A substitutional Cr impurity at the Si site (Cr<sub>Si</sub>) in beta-trisilicon tetranitride (charge 0, spin 1, about Cs symmetry, nucleus: N with 2 Si at 1.73 Å and 1 Cr at 1.79 Å, 1.79 Å from the atom with the most spin) was studied in HSE06, where its isotropic part of the nitrogen-14 hyperfine tensor equals -5.71 MHz, its nitrogen-14 anisotropic hyperfine parameter (A∥ − a)/2 equals 0.62 MHz, its e²Qq/h (¹⁴N) equals -1.14 MHz, its asymmetry parameter η equals 0.22, its Voronoi atomic spin population ρ equals -0.033 electrons and its integrated s spin density inside the atomic PAW sphere equals -0.005 electrons.